Calculations on O-site B (BO) in corundum (Al2O3) with HSE06 (remark: the host's gap may be too narrow) yield a (−2/−3) thermodynamic transition level above the valence band edge of 7.51 eV and a (−2/−3) thermodynamic transition level below the conduction band edge of 0.60 eV.
Calculations on gaseous GeFCl (name: chlorofluorogermylene) with ωB97M-V//ωB97X-D3(BJ) yield a spin multiplicity of the lowest electronic state of 1.
Calculations on the band of the bend of OH bonded to Si (the highest in wavenumber of 3 such; one mode per cell) at the reacting site after the step O-H* + SiMe3Cl → O-SiMe3* + HCl on amorphous SiO2 with a surface OH density of 4.1 nm⁻² (1.5 nm² surface cell) with r2SCAN+rVV10 (remark: such values missed their lab check in r2SCAN+rVV10; one small patch, and a learned potential made the glass; the product may have lower forms) yield a harmonic vibrational frequency of 1161 1/cm and a harmonic band position after H → D exchange of 840 1/cm.
Calculations on the gas-phase dissociative ionization e⁻ + Si(tBu)F2 → Si(tBu)F⁺ + F + 2 e⁻ with B2GP-PLYP-D3(BJ)//ωB97X-D3(BJ) (remark: not checked against measurements) yield a 0 K thermochemical threshold energy of 13.23 eV.
Calculations on a Si atom (bonded to 4 Si at 2.33 to 2.34 Å; 8.9 Å into the Si from the interface) in a stack of 1.5% biaxially compressed SiO2/Si(001) with HSE06 ΔSCF (remark: atoms' shifts narrowly missed their lab check; one small model of the interface; the frozen core made Si's shifts 12% too large in test molecules) yield a Si 2p chemical shift from the average binding energy in the bulk-like region of the elemental Si of 0.00 eV.
Calculations on trimethyl(pyrrolidino)silane adsorbed on hydroxylated monoclinic HfO2(-111), with 2.3 terminal OH and 2.3 bridging OH per nm² (molecular adsorption, coverage 0.76 nm⁻²) with r2SCAN+rVV10 (remark: not checked against measurements) yield an adsorption energy, defined as E(adsorbate/surface) − E(surface) − E(free adsorbate) of -1.37 eV.
With harmonic transition-state theory on optB88-vdW//rev-vdW-DF2, we obtain for the dissociation of adsorbed SiHCl into adsorbed SiCl and H on Mo(321) (remark: the same calculation in rev-vdW-DF2 missed its lab check on barriers) a lg(k_fwd/s⁻¹) at 200 °C of 12.8, a lg(k_fwd/s⁻¹) at 300 °C of 12.9, a lg(k_fwd/s⁻¹) at 400 °C of 12.9 and a 300 °C reverse rate constant per site at unit coverages, log10(k/s⁻¹) of 8.2.
Calculations on gaseous Mo(MeCp)(CO) (name: carbonyl(methylcyclopentadienyl)molybdenum) with B2GP-PLYP-D3(BJ)//ωB97X-D3(BJ) (remark: not checked against measurements; a ground state's spin is unsure; spin-contaminated) yield an EA_vert of 0.63 eV.
Calculations on the 8-formula-unit perovskite CaTiO3 cell containing 1 N and 1 F in place of O atoms (lowest-energy config. found, stress = 0, SG P1, pseudocubic a ≤ b ≤ c) with r2SCAN+rVV10 (remark: not checked against measurements; functionals disagree on how polar it is; includes local shifts around the defects) yield an average Ti polar off-centering along a of 0.018 Å, an avg. Ti polar shift ∥ b of 0.015 Å and an average polar displacement of Ti along c of 0.038 Å.
With HSE06 ΔSCF on r2SCAN+rVV10 geometries, we obtain for a C atom (in C5H13O2Si; bonded to 3 H and C) of the adsorbed product of the step Si-H* + Si(nPr)(OMe)3 → Si-Si(nPr)(OMe)2* + MeOH on H-covered Si(100)-p(2×1) with all dimers doubly occupied (one H per dimer Si) (surface coverage 0.85 nm⁻²) (remark: not checked against measurements; the product may have lower forms) a core-level C 1s binding-energy shift (relative to C bonded to 3 H and C in gaseous Si(nPr)(OMe)3) of -0.82 eV.
Calculations on the Tc + Pd system (two neutral atoms in free space) (lowest-energy electronic solution found) with scalar-relativistic r2SCAN yield a splitting between the two lowest-energy electron configurations found (R = 1.3 Å) of 0.43 eV, a splitting between the two lowest-energy electron configurations found (R = 1.4 Å) of 0.43 eV, a splitting between the two lowest-energy electron configurations found (R = 1.5 Å) of 0.12 eV, a splitting between the two lowest-energy electron configurations found (R = 1.6 Å) of 0.15 eV and a splitting between the two lowest-energy electron configurations found (R = 1.8 Å) of 0.42 eV.
With r2SCAN+rVV10, we obtain for a twofold-coordinated N with a dangling bond (bonded to two Si) near the Si4O5N2/Si(001) interface (3.7 Å into the amorphous Si4O5N2 from interface 2, total charge 0, reaction: N• + H2 → N-H + H) (remark: one path at one site in one model; not checked against measurements) a reverse barrier of 0.67 eV.
Calculations on a single Al-for-Mo substitution 4.1 Å under the terminating Si plane of Mo3Si(110) with rev-vdW-DF2 (remark: this method missed its lab check on pure metals) yield a formation energy of substitutional Al on the Mo site (referenced to the elemental solids) of 0.74 eV.
With B3LYP-D4/C-PCM, we obtain for the second transition state in the aqueous cleavage of the Si-F bond of SiF3-F by NH3 (3 further explicit waters, etchant at 1 mol/L, associative path; at this point: 2 H transfers) a length of the Si–F bond to the leaving group of 1.674 Å and an imaginary frequency (absolute value) of 686 1/cm.
With LDA on r2SCAN+rVV10 geometries, we obtain for a free-standing (101) film of 6 cation layers cut from tetragonal (P42/nmc) Hf0.5Zr0.5O2 (indexed on a 3.6 × 3.6 × 5.2 Å cell, Hf and Zr in alternate planes, bare, doped with 2 La for Hf and 1 O vacancy per 45 Å² cell, dopants in the second cation layer) (remark: the same calculation in r2SCAN+rVV10 missed its lab check; the doped film is only metastable; includes the doped film's leaving its phase with the dopants in the middle) a segregation energy, E(La at site) − E(La at slab centre) of -0.157 eV per La.
Calculations on Si-site W (WSi) in 4H-SiC (4H, Si(k) site, q = +2, defect concentration 1×10²⁰ cm⁻³, free-carrier scattering neglected, directionally averaged) with r2SCAN + T-matrix and Boltzmann transport (remark: this method missed its lab check on dopants that give free carriers; the defect's scattering is probably a little low) yield a phonon thermal conductivity at 300 K with defect-induced force-constant changes but no mass difference of 294 W/mK.
With PBEsol, we obtain for tetragonal (P42/nmc) Hf0.5Zr0.5O2 with Gd on 6.25% of the cation sites and compensating vacancies on 1.56% of the O sites (clamped to the polar phase's (001) plane at +1% biaxial strain, in its own lowest orientation, one quasi-random Hf15Zr15Gd2O63 cell) (remark: not checked against measurements; the tetragonal cell is distorted, and is tetragonal only on average) a shortest pseudocubic lattice parameter of 5.077 Å, a length of the middle pseudocubic axis of 5.103 Å and a max(apc, bpc, cpc) of 5.312 Å.
With ωB97M-V//ωB97X-D3(BJ), we obtain for the dissociation of InClI into InCl and I in the gas phase (remark: not checked against measurements) a bond dissociation energy at 0 K of 0.77 eV.
With r2SCAN+rVV10//rev-vdW-DF2, we obtain for the surface reaction AlH(CH3)_ads → AlH_ads + CH3_ads at the Al/Sc-terminated (111) surface of Al3Sc (remark: the same calculation in rev-vdW-DF2 missed its lab check) an energy barrier for the surface reaction from the adsorbed initial state of 1.24 eV.
With r2SCAN+rVV10, we obtain for a Cl atom (in Cl2In; bonded to In, and to Si of the surface) of reacted InCl3 (split into Cl2In (on Co and Si) and Cl (on Co and Si)) on adsorbate-free CoSi2(111) cut to expose an intact Si-Co-Si sandwich layer (surface coverage 0.91 nm⁻²) (remark: other products may be lower) a chlorine–indium bond length of 2.77 Å, a Cl(adsorbate)-Si(surface) bond distance of 2.21 Å and a z coordinate relative to the highest non-hydrogen atom of the slab without adsorbate of 2.1 Å.
With ωB97M-V/SMD//B3LYP-D4 with 12 explicit outer waters plus a DLPNO-CCSD(T) correction found without them, we obtain for the aqueous-phase deprotonation [Sn(H2O)5]²⁺ → [Sn(OH)(H2O)3]⁺ + H⁺ + H2O (remark: the same calculation in ωB97M-V/SMD missed its lab check; the method's mean absolute error on like measurements is 1.9 log units) a pKa value at 25 °C of 2.6.
With optB88-vdW//rev-vdW-DF2, we obtain for the dissociation of adsorbed CH3C(CH3)OH into adsorbed CH3C(CH3)O and H on Ru(0001) (remark: not checked against measurements) an energy change of the surface reaction, each species adsorbed on its own of -0.51 eV.
Calculations on HfCl4 adsorbed on a full inhibitor layer of acetylacetone (enol) (bound by Hacac → C5H7O2* + ½ H2; 3.4 per nm²), less one molecule per cell, on bare TiN(100) (1.78 nm² cell, gas at 10 Pa) with transition-state theory on rev-vdW-DF2//r2SCAN+rVV10 (remark: not checked against measurements; it binds more strongly between the inhibitors; with estimated vibrations) yield a common logarithm of the fraction of sites occupied by the intact molecule at equilibrium at 250 °C, disregarding reactions of -10.4.
With PBE0-D3(BJ)//ωB97X-D3(BJ), we obtain for the gas-phase dissociation AlH(NEtMe) → Al(NEtMe) + H (remark: not checked against measurements) a bond dissociation energy at 0 K of 1.79 eV.